[HSE06] RbY3F10 in P6_3mc: calculated bandgap energy = 9.49 eV
[r2SCAN] Cu3Au3Zn8 in P-1: density of states at the Fermi level with spin-orbit coupling = 0.26 per eV per atom
[r2SCAN] Y3Fe7Si2 in R-3m: largest magnetic moment from the spin density integrated over an atomic sphere = 2.71 μ_B
[r2SCAN] MgCoSn2V3(PO4)6 in P1, 119Sn Mössbauer effect: average isomer shift relative to CaSnO3 or SnO2 = 3.80 mm/s
[r2SCAN] Y2FeNi3P4 in P-4m2: largest magnetic moment from the spin density integrated over an atomic sphere = 2.12 μ_B
[r²SCAN+rVV10] Rb3Tb2HoTe6 in C2/m: average electron effective mass = 0.48 m_e
[r2SCAN] LaRuH5 in Immm: average electron effective mass = 0.46 m_e
[r2SCAN] Cu5Au2 in C2/m: interband part of Im ε(ω) at a photon energy of 3 eV = 7.2, interband part of Im ε(ω) at a photon energy of 5 eV = 5.3